1. CuAlPBr, ultrathin sheet: DFT (LDA) (remark: doubtful) work function φ 4.71 eV
2. Ga2SeTe2, sheet: DFT (r2SCAN) work function φ 5.32 eV